First-principles data

Zr₂TcCo [Fm3̄m] was studied in DFT-r2SCAN, where its bulk modulus equals 157 GPa.

Within DFT-PBE, GaHfTe [P4/nmm] is found to have a bulk modulus of 89 GPa.

Ga(SO₄)F [Cm] was studied in r2SCAN+rVV10, where its bulk modulus equals 53 GPa.

Within DFT-PBE, YNiZn [Pnma] is found to have a bulk modulus of 87 GPa.

Sc₂Ti₃B₄N₃ [P3̄m1] was studied in DFT-PBE, where its bulk modulus equals 238 GPa.

Within DFT-r2SCAN, K₂CuBN₂ [I4/mmm] is found to have a bulk modulus of 57 GPa.

HfCoGa [P6̄2m] (ISPIN = 1) was studied in DFT-r2SCAN, where its bulk modulus equals 168 GPa.

BaGe₂P₂ [I4₁/amd] was studied in DFT-r2SCAN, where its bulk modulus equals 55 GPa.

Within r2SCAN+rVV10, zinc-blende MnSe is found to have a bulk modulus of 54 GPa.

betaII-Li₃VO₄ was studied in r2SCAN+rVV10, where its bulk modulus equals 72 GPa.

Within DFT-PBE, IrBe₂ [Pnma] is found to have a bulk modulus of 207 GPa.

Within DFT-r2SCAN, Ba₂Pt₈Ag₂Zn₇ [C2/m] is found to have a bulk modulus of 122 GPa.

Within DFT-r2SCAN, Ti₄VAlTe₂ [I4/mcm] is found to have a bulk modulus of 117 GPa.

Within DFT-r2SCAN, EuB₂ [P6/mmm] is found to have a bulk modulus of 125 GPa.

α-ZrSi [Pnma] was studied in DFT-r2SCAN, where its bulk modulus equals 149 GPa.

LuFe₂Si₂ [Pbcm] was studied in DFT-r2SCAN, where its bulk modulus equals 134 GPa.